Relaxed structures from a DFT study of interstitial H near the interface of Hf0.5Zr0.5O2/SiO2 on Si(001)

They can include metastable forms and reference structures, such as a clean host or a free molecule. Learned potentials proposed many of the starting structures, and made any amorphous part.

A periodic cell (H5Hf17O130Si122Zr16, net moment 1 μB), relaxed in r2SCAN:
290
Lattice="10.8885 0 0 0 10.8885 0 1.0861 -0.355 38.0228" pbc="T T T"
O 2.859 2.738 0.141
O 8.324 8.121 0.198
Si 4.037 3.865 0.286
Si 9.467 9.278 0.263
Si 1.598 1.74 0.416
Si 2.013 7.059 0.381
Si 4.113 9.397 0.42
Si 7.21 6.977 0.499
Si 7.517 1.808 0.57
Si 9.19 3.588 0.603
Si 0.249 8.158 1.543
Si 2.834 0.061 1.614
Si 8.491 0.03 1.716
Si 5.681 2.792 1.653
Si 3.037 5.472 1.724
Si 5.642 8.203 1.744
Si 8.319 5.393 1.8
Si 0.109 2.773 1.853
Si 4.279 1.388 2.978
Si 9.794 6.804 3
Si 1.538 9.541 3.001
Si 7.042 9.582 3.049
Si 1.568 4.167 3.073
Si 4.351 6.813 3.132
Si 9.791 1.304 3.196
Si 6.935 4.112 3.161
Si 5.636 0.036 4.386
Si 2.936 2.748 4.38
Si 8.356 2.715 4.444
Si 0.222 5.499 4.444
Si 2.92 8.199 4.39
Si 8.412 8.176 4.372
Si 0.265 -0.042 4.497
Si 5.654 5.476 4.538
Si 1.614 1.382 5.793
Si 6.988 1.372 5.787
Si 4.258 4.091 5.807
Si 9.74 4.101 5.78
Si 7.066 6.846 5.81
Si 1.576 6.855 5.788
Si 9.742 9.508 5.8
Si 4.292 9.552 5.768
Si 8.368 0.006 7.12
Si 0.221 2.738 7.138
Si 5.643 2.739 7.145
Si 2.917 5.481 7.141
Si 5.669 8.2 7.144
Si 2.958 0.027 7.166
Si 8.4 5.459 7.17
Si 0.212 8.169 7.17
Si 4.321 1.389 8.533
Si 9.723 1.371 8.485
Si 1.568 4.125 8.501
Si 7.006 4.092 8.507
Si 4.301 6.818 8.501
Si 9.751 6.817 8.546
Si 1.576 9.538 8.508
Si 7.034 9.556 8.513
Si 11.063 -0.011 9.841
Si 2.961 2.794 9.848
Si 5.7 0.034 9.879
Si 8.354 2.717 9.863
Si 5.655 5.455 9.873
Si 11.104 5.452 9.896
Si 2.957 8.189 9.867
Si 8.374 8.187 9.889
Si 1.567 1.39 11.088
Si 9.69 4.093 11.21
Si 1.591 6.829 11.232
Si 6.995 6.825 11.236
Si 4.359 9.545 11.21
Si 7.033 1.368 11.3
Si 4.323 4.114 11.286
Si 9.712 9.547 11.28
Si 2.972 0.095 12.416
Si 11.067 2.666 12.451
Si 2.971 5.523 12.621
Si 8.345 5.471 12.591
Si 5.685 8.191 12.646
Si 11.115 8.183 12.594
Si 8.335 -0.028 12.712
Si 5.684 2.738 12.674
Si 1.537 4.05 13.732
Si 1.674 9.617 13.763
Si 4.285 1.32 13.948
Si 9.789 1.336 13.948
Si 9.737 6.826 13.95
Si 7.019 4.131 14.047
Si 4.259 6.927 14.065
Si 7.005 9.492 14.172
Si 2.631 2.523 15.087
Si 10.945 5.195 15.091
Si 0.562 0.193 15.182
Si 8.734 2.981 15.211
Si 3.282 8.781 15.24
Si 5.854 5.774 15.333
Si 5.098 10.409 15.261
Si 8.243 7.858 15.477
O 1.573 1.397 15.632
O 9.853 4.096 15.7
O 7.064 6.774 15.788
H 0.85 5.826 16.169
O 3.069 3.33 16.429
O 8.18 2.211 16.542
O 11.2 10.254 16.581
H 5.372 -0.045 16.662
O 5.111 5.417 16.74
O 2.49 8.656 16.705
O 8.912 8.122 16.963
Si 1.286 9.37 17.553
O 6.48 3.575 17.928
Si 7.865 2.743 18.038
Si 2.59 3.394 17.974
O 10.026 5.935 17.99
O 1.068 3.997 18.075
Si 5.31 4.668 18.149
Si 9.783 7.526 18.207
O 11.225 8.258 18.245
O 9.23 3.499 18.528
O 2.66 1.916 18.599
Si 10.507 4.523 18.647
O 3.822 4.224 18.658
O 1.97 10.273 18.708
O 7.469 1.528 18.999
O 5.928 5.607 19.316
Si 2.05 0.77 19.546
O 8.999 7.761 19.637
O 11.433 1.274 19.906
O 6.64 10.112 20.006
H 5.006 1.86 20.139
O 10.753 4.788 20.216
Si 7.524 0.573 20.288
O 9.114 0.255 20.47
Si 6.388 5.241 20.828
O 2.898 0.588 20.905
Si 10.374 1.04 21.08
O 7.841 4.598 21.087
Si 9.212 8.034 21.228
Hf 6.001 8.84 21.348
O 5.31 4.196 21.482
O 6.377 6.715 21.526
O 10.411 8.981 21.55
O 7.093 1.24 21.688
O 3.277 5.778 21.71
Zr 9.743 4.499 21.831
O 10.028 2.434 21.907
O 4.149 8.262 21.938
O 9.353 6.638 22.101
O 7.878 8.629 22.056
O 2.879 3.16 22.197
Si 3.913 4.385 22.238
O 1.556 7.69 22.2
O 11.02 0.302 22.375
Si 3.029 7.199 22.422
O 5.394 10.317 22.613
Hf 3.167 1.062 22.806
Zr 0.69 9.244 23.148
O 11.321 4.815 23.175
O 2.58 9.991 23.319
Zr 7.605 6.672 23.37
Hf 6.593 0.88 23.58
O 4.912 1.973 23.62
O 1.608 1.832 23.766
O 3.856 4.611 23.898
O 6.478 5.044 23.857
Hf 10.444 1.567 23.982
O 8.424 1.995 24.04
O 8.876 4.896 23.964
O 3.352 7.215 24.095
O 5.887 7.642 24.091
Hf 1.864 3.841 24.215
Zr 4.439 9.224 24.173
O 11.488 7.848 24.725
Zr 10.447 6.037 24.789
O 8.744 7.483 24.842
O 10.633 10.653 24.796
O 6.265 10.171 24.925
Hf 5.049 5.952 25.03
O 3.728 0.343 25.114
Zr 7.53 3.64 25.067
O 11.003 3.095 25.3
O 1.41 5.487 25.512
O 6.593 1.698 25.59
Zr 4.552 2.23 25.792
O 2.709 3.031 25.956
O 5.601 4.05 25.973
Hf 2.161 7.331 26.07
O 3.72 8.776 26.092
O 6.72 6.29 26.365
O 3.782 6.056 26.569
O 8.636 9.76 26.592
O 9.797 6.004 26.668
Zr 6.833 -0.24 26.814
Hf 8.313 7.597 26.847
Hf 10.539 10.454 26.844
O 1.469 0.799 26.921
O 1.275 9.133 26.934
O 8.009 3.76 26.973
Zr 3.033 10.484 26.974
O 9.942 1.484 27.115
Hf 0.93 2.737 27.206
O 4.727 0.886 27.409
O 6.525 8.801 27.628
Zr 6.503 4.935 27.946
O 1.893 6.877 28.108
O 9.963 7.929 28.117
O 7.298 1.142 28.249
O 10.4 3.934 28.27
O 2.247 3.764 28.395
Hf 8.887 2.517 28.465
O 4.908 3.65 28.481
Zr 3.358 5.476 28.561
O 8.028 6.184 28.613
Hf 9.96 5.87 28.834
O 5.216 6.405 28.925
O 10.612 10.344 28.938
O 2.777 9.709 28.959
Zr 11.715 8.522 29.063
Zr 5.617 1.885 29.272
O 0.908 1.873 29.433
O 7.297 3.475 29.477
Hf 5.781 8.332 29.465
O 5.419 10.47 29.722
O 3.733 1.501 29.962
O 11.077 6.934 30.21
Hf 2.352 2.956 30.285
O 9.254 1.886 30.359
O 2.914 5.091 30.456
O 7.385 8.199 30.463
Hf 3.618 10.362 30.599
Zr 10.885 0.495 30.675
O 9.544 4.686 30.81
O 4.421 8.472 30.977
O 0.904 9.368 30.985
O 5.836 2.525 31.33
Zr 7.916 3.259 31.494
O 1.975 0.869 31.686
O 1.041 3.688 31.725
Si 10.572 4.514 32.035
Si 7.711 8.418 32.029
O 3.487 3.361 32.165
O 7.077 4.97 32.16
Hf 11.164 7.869 32.234
O 2.396 7.22 32.343
O 9.173 7.863 32.298
O 9.879 0.124 32.395
O 7.464 9.971 32.386
Si 4.83 2.604 32.61
Zr 2.512 5.181 32.562
O 7.787 1.718 32.731
O 11.22 5.82 32.718
O 3.218 9.844 32.778
O 6.504 7.618 32.863
Si 8.398 0.259 33.023
O 4.281 1.116 32.994
Hf 4.061 7.962 33.041
Si 2.762 0.483 33.078
O 9.757 3.604 33.146
O 4.735 5.96 33.051
Si 6.382 5.964 33.193
O 5.439 3.334 33.937
O 11.203 8.728 34.021
O 1.935 0.786 34.398
O 2.433 5.223 34.524
O 8.238 0.071 34.643
O 7.194 5.848 34.602
Si 9.983 3.448 34.806
O 3.414 7.642 34.904
O 11.509 2.89 35.145
O 8.79 2.517 35.336
O 9.263 7.478 35.333
O 3.484 2.56 35.415
O 9.643 4.921 35.366
Si 1.957 1.965 35.523
Si 5.11 2.819 35.465
Si 2.445 6.484 35.541
Si 10.757 8.156 35.454
O 6.195 1.592 35.619
Si 8.494 6.07 35.564
Si 7.805 1.257 35.651
O 11.826 7.003 35.836
O 5.438 3.831 36.704
O 10.806 9.247 36.688
O 1.867 1.281 36.991
O 2.881 5.91 36.999
O 7.877 6.003 37.065
O 8.16 0.801 37.15
H 5.849 9.613 37.232
H 10.761 3.654 37.296
O 4.116 7.907 37.967

A periodic cell (H5Hf17O130Si122Zr16, net moment 1 μB), relaxed in r2SCAN:
290
Lattice="10.8885 0 0 0 10.8885 0 1.0861 -0.355 38.0228" pbc="T T T"
O 2.856 2.752 0.131
O 8.321 8.134 0.191
Si 4.033 3.88 0.27
Si 9.462 9.293 0.251
Si 1.594 1.753 0.4
Si 2.009 7.073 0.374
Si 4.112 9.41 0.409
Si 7.206 6.99 0.486
Si 7.512 1.82 0.558
Si 9.188 3.598 0.59
Si 0.245 8.173 1.531
Si 2.832 0.075 1.6
Si 5.677 2.807 1.638
Si 8.487 0.043 1.705
Si 3.034 5.484 1.713
Si 5.639 8.215 1.734
Si 0.107 2.784 1.84
Si 8.316 5.405 1.784
Si 4.277 1.4 2.963
Si 9.791 6.816 2.986
Si 1.536 9.553 2.987
Si 7.04 9.593 3.038
Si 6.933 4.124 3.146
Si 1.567 4.176 3.06
Si 4.35 6.823 3.12
Si 9.79 1.315 3.183
Si 5.634 0.048 4.372
Si 8.354 2.727 4.429
Si 2.935 2.758 4.367
Si 0.22 5.51 4.429
Si 2.918 8.21 4.375
Si 8.411 8.186 4.359
Si 0.263 -0.032 4.484
Si 5.654 5.486 4.525
Si 1.614 1.39 5.78
Si 6.987 1.383 5.771
Si 4.26 4.098 5.794
Si 9.739 4.111 5.765
Si 1.575 6.864 5.773
Si 7.066 6.855 5.797
Si 9.742 9.516 5.787
Si 4.291 9.562 5.754
Si 8.368 0.017 7.103
Si 0.22 2.747 7.122
Si 5.644 2.746 7.133
Si 2.917 5.49 7.125
Si 5.667 8.209 7.128
Si 2.957 0.035 7.154
Si 8.4 5.468 7.156
Si 0.212 8.177 7.157
Si 4.322 1.393 8.52
Si 9.724 1.378 8.468
Si 1.57 4.131 8.482
Si 7.008 4.099 8.493
Si 4.3 6.826 8.485
Si 9.753 6.824 8.533
Si 1.577 9.545 8.497
Si 7.033 9.567 8.493
Si 11.064 -0.001 9.826
Si 8.357 2.721 9.848
Si 2.96 2.8 9.83
Si 5.698 0.034 9.868
Si 5.654 5.462 9.854
Si 11.11 5.457 9.88
Si 2.957 8.193 9.856
Si 8.374 8.2 9.867
Si 1.572 1.396 11.075
Si 9.702 4.095 11.192
Si 1.594 6.831 11.222
Si 6.993 6.841 11.208
Si 4.358 9.544 11.205
Si 7.034 1.37 11.281
Si 4.32 4.121 11.266
Si 9.712 9.555 11.262
Si 2.971 0.098 12.408
Si 11.078 2.67 12.444
Si 8.354 5.491 12.545
Si 5.678 2.739 12.645
Si 2.976 5.525 12.615
Si 5.683 8.184 12.642
Si 11.115 8.19 12.575
Si 8.335 -0.025 12.697
Si 1.548 4.052 13.734
Si 1.673 9.614 13.754
Si 4.287 1.325 13.936
Si 9.794 1.335 13.931
Si 9.733 6.834 13.925
Si 7.023 4.153 13.978
Si 4.264 6.915 14.077
Si 7.004 9.493 14.157
Si 2.634 2.515 15.091
Si 8.73 3.016 15.135
Si 10.947 5.212 15.068
Si 0.558 0.183 15.178
Si 3.283 8.78 15.233
Si 5.098 10.41 15.246
Si 5.871 5.747 15.328
Si 8.236 7.855 15.458
O 1.569 1.389 15.615
O 9.846 4.112 15.663
O 7.06 6.77 15.788
H 0.837 5.851 16.153
O 8.097 2.28 16.448
O 3.073 3.271 16.462
H 5.374 -0.045 16.647
O 11.208 10.256 16.586
O 5.187 5.296 16.739
O 2.496 8.656 16.699
O 8.913 8.129 16.938
Si 1.293 9.364 17.556
Si 7.87 2.709 17.98
Si 2.552 3.368 17.992
O 1.043 4.008 18.035
O 10.002 5.928 17.962
O 6.423 3.428 18.091
Si 5.299 4.595 18.18
Si 9.779 7.519 18.18
O 11.225 8.243 18.226
O 9.213 3.486 18.47
Si 10.484 4.518 18.62
O 2.541 1.918 18.675
O 3.796 4.193 18.67
O 1.984 10.25 18.719
O 7.636 1.361 18.826
O 5.921 5.553 19.33
Si 1.979 0.727 19.605
O 8.987 7.749 19.604
O 11.296 1.089 19.913
O 6.592 10.085 19.974
Si 7.456 0.541 20.172
O 10.728 4.757 20.189
O 8.924 0.263 20.776
Si 6.407 5.17 20.836
O 2.822 0.6 20.965
O 7.847 4.499 21.081
Si 10.315 0.991 21.169
Si 9.23 7.993 21.199
H 6.304 2.287 21.259
Hf 6.011 8.748 21.316
O 6.778 1.45 21.411
O 5.334 4.073 21.472
O 6.381 6.635 21.537
O 10.443 8.936 21.491
O 3.376 5.725 21.751
O 10.062 2.427 21.931
Zr 9.788 4.479 21.855
O 4.156 8.233 21.923
O 7.893 8.576 22.017
O 9.354 6.597 22.068
O 2.868 3.133 22.222
O 1.573 7.616 22.179
Si 3.948 4.31 22.286
O 10.953 0.243 22.447
Si 3.051 7.151 22.426
O 5.574 10.207 22.595
Hf 3.126 1.073 22.905
Zr 0.698 9.181 23.132
O 11.34 4.801 23.182
O 2.571 9.931 23.285
Zr 7.623 6.65 23.382
O 5.028 1.92 23.47
Hf 6.627 0.802 23.65
O 1.514 1.814 23.786
O 8.375 1.93 23.924
O 6.477 5.021 23.852
O 3.907 4.512 23.952
O 8.876 4.87 23.961
Hf 10.411 1.521 24.066
O 3.37 7.175 24.091
O 5.901 7.623 24.073
Zr 4.434 9.2 24.141
Hf 1.862 3.788 24.269
O 11.492 7.811 24.706
Zr 10.456 5.995 24.816
O 8.759 7.474 24.834
O 10.603 10.598 24.831
O 3.695 0.356 24.989
Hf 5.06 5.948 25.047
O 6.197 10.159 24.973
Zr 7.499 3.611 25.056
O 10.94 3.11 25.326
O 6.571 1.681 25.542
O 1.419 5.482 25.529
Zr 4.46 2.288 25.608
O 5.612 4.068 26.008
O 2.621 3.05 26.053
Hf 2.159 7.336 26.079
O 3.702 8.798 26.053
O 6.718 6.309 26.348
O 3.789 6.077 26.58
O 8.559 9.781 26.602
O 9.797 6.01 26.685
Hf 8.296 7.623 26.841
Zr 6.711 -0.244 26.881
O 1.409 0.793 26.905
O 8.002 3.763 26.943
O 1.251 9.129 26.919
Hf 10.478 10.418 26.869
Zr 3.008 10.533 26.919
O 9.888 1.466 27.097
Hf 0.896 2.736 27.247
O 4.699 0.881 27.344
O 6.497 8.767 27.631
Zr 6.485 4.947 27.933
O 1.889 6.893 28.112
O 9.954 7.972 28.087
O 7.254 1.161 28.247
O 10.353 3.938 28.284
Hf 8.853 2.516 28.447
O 2.18 3.812 28.442
O 4.857 3.718 28.518
Zr 3.352 5.482 28.576
O 8.013 6.211 28.598
Hf 9.939 5.883 28.827
O 5.214 6.411 28.929
O 2.749 9.74 28.914
O 10.589 10.355 28.957
Zr 11.716 8.536 29.05
Zr 5.558 1.928 29.216
O 0.893 1.88 29.423
O 7.271 3.498 29.446
Hf 5.769 8.325 29.472
O 5.387 10.458 29.664
O 3.707 1.511 29.94
O 11.05 6.961 30.2
O 9.231 1.903 30.347
Hf 2.331 2.972 30.295
O 2.914 5.12 30.477
O 7.383 8.216 30.462
Hf 3.592 10.365 30.56
Zr 10.871 0.509 30.674
O 9.519 4.707 30.809
O 4.389 8.478 30.963
O 0.922 9.385 30.978
O 5.812 2.54 31.3
Zr 7.889 3.271 31.469
O 1.962 0.893 31.676
O 1.018 3.707 31.721
Si 10.548 4.534 32.032
Si 7.7 8.438 32.027
O 7.056 4.982 32.147
O 3.468 3.37 32.168
Hf 11.155 7.89 32.223
O 2.378 7.235 32.348
O 9.164 7.891 32.304
O 9.857 0.137 32.387
O 7.44 9.989 32.382
Si 4.82 2.617 32.592
Zr 2.494 5.197 32.561
O 7.766 1.738 32.72
O 11.202 5.84 32.711
O 3.208 9.86 32.762
O 6.491 7.632 32.855
Si 8.375 0.278 33.012
O 4.278 1.13 32.983
Hf 4.045 7.98 33.034
Si 2.759 0.499 33.062
O 9.741 3.62 33.143
O 4.721 5.978 33.051
Si 6.368 5.978 33.183
O 5.433 3.346 33.92
O 11.199 8.745 34.014
O 1.932 0.802 34.384
O 2.419 5.24 34.526
O 8.224 0.09 34.633
O 7.189 5.861 34.589
Si 9.973 3.463 34.799
O 3.403 7.661 34.901
O 11.499 2.902 35.137
O 8.78 2.534 35.335
O 9.256 7.494 35.326
O 3.475 2.579 35.404
Si 5.102 2.836 35.449
O 9.637 4.936 35.364
Si 10.75 8.174 35.444
Si 1.95 1.979 35.508
Si 2.435 6.502 35.536
Si 7.794 1.274 35.644
O 6.184 1.61 35.614
Si 8.487 6.085 35.552
O 11.818 7.024 35.838
O 5.429 3.85 36.689
O 10.795 9.267 36.679
O 1.864 1.294 36.978
O 2.874 5.925 36.994
O 8.15 0.811 37.142
O 7.867 6.02 37.054
H 5.849 9.624 37.221
H 10.764 3.665 37.285
O 4.115 7.92 37.96

A periodic cell (H5Hf17O130Si122Zr16, net moment 1 μB), relaxed in r2SCAN:
290
Lattice="10.8885 0 0 0 10.8885 0 1.0861 -0.355 38.0228" pbc="T T T"
O 2.856 2.75 0.139
O 8.322 8.131 0.198
Si 4.033 3.878 0.278
Si 9.461 9.291 0.26
Si 1.595 1.751 0.41
Si 2.01 7.074 0.382
Si 4.113 9.41 0.417
Si 7.205 6.988 0.494
Si 7.512 1.818 0.568
Si 9.187 3.596 0.599
Si 0.245 8.172 1.54
Si 2.832 0.073 1.609
Si 5.676 2.805 1.647
Si 8.488 0.04 1.714
Si 3.034 5.483 1.72
Si 5.639 8.214 1.741
Si 0.106 2.782 1.849
Si 8.315 5.402 1.792
Si 4.277 1.399 2.971
Si 9.791 6.813 2.993
Si 1.536 9.551 2.996
Si 7.04 9.591 3.045
Si 1.566 4.175 3.067
Si 4.35 6.822 3.127
Si 9.79 1.313 3.192
Si 6.933 4.122 3.155
Si 5.634 0.045 4.38
Si 8.354 2.723 4.437
Si 2.934 2.756 4.373
Si 0.22 5.508 4.436
Si 2.918 8.207 4.383
Si 8.41 8.183 4.366
Si 0.263 -0.034 4.492
Si 5.652 5.485 4.532
Si 1.614 1.389 5.787
Si 6.987 1.379 5.779
Si 4.258 4.097 5.8
Si 9.739 4.108 5.772
Si 1.574 6.861 5.78
Si 7.065 6.853 5.803
Si 9.741 9.513 5.793
Si 4.291 9.56 5.761
Si 8.367 0.011 7.112
Si 0.22 2.744 7.13
Si 5.643 2.745 7.137
Si 2.915 5.486 7.133
Si 5.668 8.207 7.136
Si 2.957 0.033 7.159
Si 8.399 5.465 7.162
Si 0.211 8.174 7.162
Si 4.322 1.394 8.524
Si 9.723 1.374 8.474
Si 1.568 4.128 8.492
Si 7.006 4.097 8.497
Si 4.3 6.823 8.49
Si 9.751 6.821 8.538
Si 1.576 9.543 8.499
Si 7.033 9.562 8.505
Si 11.063 -0.007 9.83
Si 2.961 2.797 9.838
Si 5.698 0.037 9.872
Si 8.355 2.718 9.851
Si 5.653 5.459 9.861
Si 11.105 5.455 9.887
Si 2.956 8.192 9.857
Si 8.374 8.191 9.878
Si 1.571 1.391 11.078
Si 9.693 4.091 11.198
Si 1.593 6.832 11.222
Si 6.994 6.829 11.222
Si 4.356 9.547 11.202
Si 7.034 1.371 11.288
Si 4.323 4.119 11.275
Si 9.714 9.549 11.268
Si 2.968 0.092 12.413
Si 11.074 2.666 12.441
Si 2.973 5.528 12.613
Si 8.344 5.47 12.569
Si 5.683 8.192 12.634
Si 11.117 8.185 12.582
Si 8.337 -0.027 12.697
Si 5.682 2.74 12.659
Si 1.542 4.051 13.724
Si 1.672 9.612 13.765
Si 4.288 1.32 13.936
Si 9.798 1.329 13.931
Si 9.736 6.82 13.925
Si 7.018 4.135 14.027
Si 4.26 6.932 14.06
Si 7.007 9.494 14.154
Si 2.634 2.52 15.076
Si 10.943 5.194 15.075
Si 0.562 0.187 15.187
Si 8.737 2.98 15.174
Si 3.289 8.788 15.242
Si 5.106 10.413 15.249
Si 5.856 5.776 15.32
Si 8.244 7.854 15.445
O 1.571 1.399 15.613
O 9.85 4.093 15.682
O 7.064 6.776 15.783
H 0.84 5.828 16.158
O 3.065 3.303 16.434
O 8.173 2.193 16.493
H 5.385 -0.04 16.648
O 11.222 10.272 16.603
O 5.112 5.411 16.729
O 2.513 8.678 16.716
O 8.938 8.125 16.917
Si 1.306 9.381 17.573
O 6.445 3.523 17.888
Si 7.849 2.714 17.985
Si 2.566 3.363 17.974
O 10.024 5.93 17.975
O 1.043 3.973 18.059
Si 5.284 4.624 18.117
Si 9.795 7.527 18.168
O 11.24 8.249 18.23
O 9.19 3.502 18.488
O 2.636 1.9 18.627
O 3.8 4.207 18.644
Si 10.482 4.506 18.623
O 1.982 10.258 18.752
O 7.472 1.493 18.945
O 5.92 5.526 19.314
Si 2.067 0.754 19.608
O 8.98 7.779 19.576
O 11.436 1.23 19.965
O 6.638 10.103 20.014
O 10.716 4.752 20.197
Si 7.511 0.571 20.261
O 9.093 0.246 20.487
Si 6.282 5.149 20.836
O 2.924 0.607 20.957
Si 10.353 1.019 21.119
O 7.698 4.251 21.079
H 7.453 3.307 21.239
Si 9.186 7.972 21.177
Hf 6.004 8.78 21.317
O 5.228 4.099 21.478
O 6.435 6.59 21.519
O 7.064 1.366 21.596
O 10.397 8.872 21.573
O 3.286 5.725 21.766
O 10.027 2.439 21.913
Zr 9.945 4.498 21.942
O 9.237 6.509 21.948
O 4.161 8.198 21.907
O 7.872 8.559 22.032
O 1.558 7.64 22.208
O 2.802 3.133 22.263
Si 3.867 4.321 22.306
O 10.915 0.245 22.425
Si 3.032 7.163 22.442
O 5.498 10.231 22.576
Hf 3.146 1.071 22.907
O 11.425 4.836 23.194
Zr 0.682 9.191 23.167
O 2.569 9.933 23.294
Zr 7.634 6.662 23.409
Hf 6.629 0.852 23.538
O 5 1.944 23.479
O 1.512 1.777 23.813
O 8.924 4.879 23.947
O 6.508 5.017 23.855
O 8.415 1.973 23.994
O 3.897 4.528 23.965
Hf 10.412 1.499 24.07
O 3.375 7.186 24.103
O 5.907 7.618 24.066
Zr 4.443 9.214 24.151
Hf 1.891 3.734 24.337
O 11.502 7.787 24.736
O 10.615 10.575 24.833
Zr 10.475 5.975 24.895
O 8.789 7.464 24.852
O 6.227 10.166 24.919
O 3.707 0.35 25.005
Hf 5.07 5.943 25.048
Zr 7.52 3.603 25.079
O 10.948 3.119 25.337
O 6.576 1.697 25.523
Zr 4.486 2.282 25.609
O 1.437 5.467 25.586
O 5.618 4.071 26.011
O 2.639 3.026 26.107
Hf 2.184 7.337 26.093
O 3.719 8.806 26.07
O 6.731 6.312 26.352
O 3.815 6.078 26.59
O 8.58 9.772 26.597
O 9.784 5.992 26.729
Zr 6.742 -0.223 26.81
O 1.411 0.788 26.915
Hf 8.296 7.63 26.866
O 1.262 9.125 26.932
Hf 10.496 10.415 26.882
Zr 3.02 10.536 26.934
O 8.007 3.766 26.968
O 9.895 1.462 27.105
O 4.713 0.877 27.348
Hf 0.895 2.731 27.28
O 6.498 8.801 27.624
Zr 6.484 4.949 27.945
O 1.925 6.91 28.131
O 9.958 7.962 28.107
O 7.254 1.156 28.233
O 10.346 3.93 28.309
Hf 8.847 2.503 28.458
O 4.862 3.717 28.525
O 2.166 3.83 28.466
Zr 3.365 5.484 28.592
O 8.003 6.22 28.622
Hf 9.924 5.873 28.867
O 5.223 6.425 28.936
O 2.759 9.745 28.927
O 10.595 10.349 28.965
Zr 0.837 8.528 29.061
Zr 5.562 1.909 29.221
O 0.897 1.876 29.43
O 7.271 3.49 29.459
Hf 5.769 8.351 29.466
O 5.39 10.484 29.704
O 3.7 1.515 29.94
O 11.063 6.949 30.212
Hf 2.334 2.976 30.308
O 9.233 1.896 30.358
O 2.938 5.118 30.494
O 7.38 8.234 30.459
Hf 3.59 10.374 30.579
Zr 10.873 0.505 30.684
O 9.514 4.71 30.828
O 4.393 8.485 30.968
O 0.922 9.381 30.987
O 5.81 2.533 31.309
Zr 7.884 3.263 31.48
O 1.96 0.891 31.688
O 1.016 3.713 31.726
Si 10.547 4.535 32.049
Si 7.7 8.437 32.027
O 3.463 3.362 32.184
O 7.055 4.975 32.156
Hf 11.156 7.887 32.234
O 9.164 7.885 32.296
O 9.859 0.132 32.396
O 2.379 7.233 32.354
O 7.441 9.984 32.398
Si 4.819 2.61 32.602
Zr 2.496 5.195 32.572
O 7.768 1.732 32.732
O 11.2 5.839 32.729
O 3.201 9.856 32.775
O 6.492 7.627 32.852
Si 8.378 0.273 33.024
O 4.276 1.122 32.989
Hf 4.048 7.978 33.036
Si 2.755 0.495 33.075
O 4.721 5.975 33.06
O 9.742 3.615 33.156
Si 6.368 5.975 33.188
O 5.433 3.339 33.928
O 11.194 8.747 34.022
O 1.928 0.8 34.395
O 2.423 5.238 34.536
O 8.229 0.087 34.645
O 7.19 5.862 34.595
Si 9.973 3.461 34.812
O 3.406 7.661 34.904
O 11.5 2.902 35.149
O 8.781 2.531 35.348
O 9.257 7.492 35.333
O 3.476 2.574 35.413
O 9.636 4.935 35.374
Si 1.95 1.978 35.52
Si 5.103 2.831 35.458
Si 2.439 6.504 35.543
Si 10.749 8.173 35.453
O 6.185 1.605 35.623
Si 8.486 6.085 35.56
Si 7.796 1.271 35.655
O 11.82 7.025 35.842
O 5.431 3.846 36.697
O 10.795 9.266 36.688
O 1.863 1.292 36.988
O 2.875 5.927 37.001
O 7.865 6.021 37.061
O 8.149 0.807 37.153
H 5.849 9.625 37.229
H 10.762 3.663 37.294
O 4.115 7.92 37.968
